Calculated properties

[rev-vdW-DF2] reaction SiClOCH(CH2N(CH3)2)(CH3)* → SiOCH(CH2N(CH3)2)(CH3)* + Cl* on Ni/Si-terminated NiSi(010) (axes b < a < c) (remark: the surface itself rearranges): Si-Cl distance in the transition state (breaking bond) = 3.25 Å, magnitude of the transition state's imaginary frequency (rigid slab) = 22 cm-1, net Bader charge on the adsorbate in the transition state = -0.21 e, zero-point correction to the forward barrier = -0.01 eV
[rev-vdW-DF2] decomposition of chemisorbed or physisorbed SiHCl₂ to surface-bound SiHCl and Cl on Co/Si-terminated CoSi₂(110): Si-Cl distance in the transition state (breaking bond) = 2.73 Å, magnitude of the transition state's imaginary frequency (rigid slab) = 12 cm-1, net Bader charge on the adsorbate in the transition state = -0.27 e, zero-point correction to the forward barrier = -0.01 eV
[rev-vdW-DF2] Cl atom transfer from adsorbed SiCl₂OH to the Si-terminated Mo₃Si(110) surface, leaving SiClOH*: Si-Cl distance in the transition state (breaking bond) = 2.63 Å, magnitude of the transition state's imaginary frequency (rigid slab) = 110 cm-1, net Bader charge on the adsorbate in the transition state = -0.69 e, zero-point correction to the forward barrier = 0.00 eV
[rev-vdW-DF2] elementary reaction SiCl* → Cl* + Si* on the Si-terminated (011) surface of IrSi in the b < a < c axis setting (remark: the saddle is mainly another motion than the bond's breaking): Si-Cl distance in the transition state (breaking bond) = 2.14 Å, magnitude of the transition state's imaginary frequency (rigid slab) = 19 cm-1, net Bader charge on the adsorbate in the transition state = 0.62 e, zero-point correction to the forward barrier = -0.01 eV
[rev-vdW-DF2] Cl atom transfer from adsorbed SiCl₂N(CH₃)₂ to the Si-terminated NiSi₂(111) surface, leaving SiClN(CH₃)₂*: Si-Cl distance in the transition state (breaking bond) = 2.49 Å, magnitude of the transition state's imaginary frequency (rigid slab) = 83 cm-1, net Bader charge on the adsorbate in the transition state = -0.62 e, zero-point correction to the forward barrier = 0.00 eV
[rev-vdW-DF2] Cl loss from SiHCl₃* to give SiHCl₂* and Cl* on Si-terminated C49-TiSi₂(021) (a axis shortest, b axis longest) (remark: a lower path, on which other bonds change too, may exist; the saddle is mainly another motion than the bond's breaking; further bonds break past the saddle): Si-Cl distance in the transition state (breaking bond) = 2.07 Å, magnitude of the transition state's imaginary frequency (rigid slab) = 107 cm-1, net Bader charge on the adsorbate in the transition state = -0.24 e, zero-point correction to the forward barrier = -0.05 eV
[rev-vdW-DF2] surface step SiCl₂(ads) → SiCl(ads) + Cl(ads) on CsCl-structured RuSi(110) with mixed Ru/Si termination: Si-Cl distance in the transition state (breaking bond) = 2.58 Å, magnitude of the transition state's imaginary frequency (rigid slab) = 67 cm-1, net Bader charge on the adsorbate in the transition state = -0.03 e, zero-point correction to the forward barrier = -0.02 eV
[rev-vdW-DF2] reaction between surface-bound SiCl and H that leaves HCl and Si adsorbed on a PtSi(011) surface terminated by silicon (Miller indices for b < a < c): Si-Cl distance in the transition state (breaking bond) = 2.55 Å, Cl-H distance in the transition state (forming bond) = 1.50 Å, magnitude of the transition state's imaginary frequency (rigid slab) = 369 cm-1, net Bader charge on the adsorbate in the transition state = 0.29 e, zero-point correction to the forward barrier = -0.13 eV
[rev-vdW-DF2] the reaction SiClN(C(CH3)(NCH3))(CH3)* → SiN(C(CH3)(NCH3))(CH3)* + Cl* on Co/Si-terminated CoSi(100): Si-Cl distance in the transition state (breaking bond) = 2.92 Å, magnitude of the transition state's imaginary frequency (rigid slab) = 63 cm-1, net Bader charge on the adsorbate in the transition state = -0.32 e, zero-point correction to the forward barrier = -0.01 eV
[rev-vdW-DF2] decomposition of adsorbed SiCl₃CH₃ to adsorbed SiCl₂CH₃ and adsorbed Cl on silicon-terminated TiSi(210) (indexed with b < c < a): Si-Cl distance in the transition state (breaking bond) = 2.14 Å, magnitude of the transition state's imaginary frequency (rigid slab) = 71 cm-1, net Bader charge on the adsorbate in the transition state = -0.18 e, zero-point correction to the forward barrier = -0.02 eV
[rev-vdW-DF2] Cl atom transfer from adsorbed SiCl₃N(CH₃)₂ to the Si-terminated NbSi₂(10-12) surface, leaving SiCl₂N(CH₃)₂*: Si-Cl distance in the transition state (breaking bond) = 2.20 Å, magnitude of the transition state's imaginary frequency (rigid slab) = 72 cm-1, net Bader charge on the adsorbate in the transition state = -0.55 e, zero-point correction to the forward barrier = -0.01 eV
[rev-vdW-DF2] surface decomposition of SiBr₂Cl₂* to SiBr₂Cl* + Cl* on the Si termination of tetragonal-phase MoSi₂(112): Si-Cl distance in the transition state (breaking bond) = 2.37 Å, magnitude of the transition state's imaginary frequency (rigid slab) = 183 cm-1, net Bader charge on the adsorbate in the transition state = -0.53 e, zero-point correction to the forward barrier = -0.05 eV
[rev-vdW-DF2] SiH₃Cl(ads) → SiH₃(ads) + Cl(ads) on Si-terminated RhSi(011) (MnP type, axes b < a < c) (remark: the saddle is mainly another motion than the bond's breaking): Si-Cl distance in the transition state (breaking bond) = 2.14 Å, magnitude of the transition state's imaginary frequency (rigid slab) = 19 cm-1, net Bader charge on the adsorbate in the transition state = -0.01 e, zero-point correction to the forward barrier = -0.01 eV
[rev-vdW-DF2] loss of one Cl atom from adsorbed SiCl(CH₃)₃ to the W(110) surface, leaving Si(CH₃)₃* and Cl*: Si-Cl distance in the transition state (breaking bond) = 2.46 Å, magnitude of the transition state's imaginary frequency (rigid slab) = 151 cm-1, net Bader charge on the adsorbate in the transition state = -0.21 e, zero-point correction to the forward barrier = -0.02 eV
[rev-vdW-DF2] the reaction SiHCl* → SiH* + Cl* on Si-terminated HfSi(210) (axes b < c < a): Si-Cl distance in the transition state (breaking bond) = 2.74 Å, magnitude of the transition state's imaginary frequency (rigid slab) = 50 cm-1, net Bader charge on the adsorbate in the transition state = -0.83 e, zero-point correction to the forward barrier = -0.01 eV
[rev-vdW-DF2] the reaction SiCl2* → SiCl* + Cl* on Rh(211): Si-Cl distance in the transition state (breaking bond) = 2.52 Å, magnitude of the transition state's imaginary frequency (rigid slab) = 84 cm-1, net Bader charge on the adsorbate in the transition state = 0.16 e, zero-point correction to the forward barrier = -0.01 eV